First-principles data

| crystal | space group | method | result |
|---|---|---|---|
| monoclinic niobium gallium germanide Nb2Ga3Ge | C2/m, #12 | r2SCAN | bulk resistivity times mean free path along the axis where the product is largest 44.8 ×10⁻¹⁶ Ω m² |
| monoclinic Ag-Au-Zn compound Ag2Au3Zn2 | C2/m, #12 | r2SCAN | bulk resistivity times mean free path along the axis where the product is largest 12.4 ×10⁻¹⁶ Ω m² |
| hexagonal Ca-Pd-In compound CaPd4In6 | P-6m2, #187 | r2SCAN | bulk resistivity times mean free path along the axis where the product is largest 20.0 ×10⁻¹⁶ Ω m² |
| tetragonal palladium platinum antimonide Pd4Pt4Sb | I4/mmm, #139 | r2SCAN | bulk resistivity times mean free path along the axis where the product is largest 9.89 ×10⁻¹⁶ Ω m² |
| hexagonal lanthanum gallium antimonide La6GaSb2 | P-62m, #189 | r²SCAN+rVV10 | bulk resistivity times mean free path along the axis where the product is largest 77.1 ×10⁻¹⁶ Ω m²; current spin polarization 33 % |
| tetragonal La5SbSe4 | I4/mmm, #139 | r²SCAN+rVV10 | bulk resistivity times mean free path along the axis where the product is largest 21.5 ×10⁻¹⁶ Ω m² |
| orthorhombic palladium gallium telluride Pd14GaTe | Amm2, #38 | r2SCAN | bulk resistivity times mean free path along the axis where the product is largest 15.7 ×10⁻¹⁶ Ω m² |
| rhombohedral Ba-Au compound Ba4Au3 | R-3m, #166 | r2SCAN | bulk resistivity times mean free path along the axis where the product is largest 28.1 ×10⁻¹⁶ Ω m² |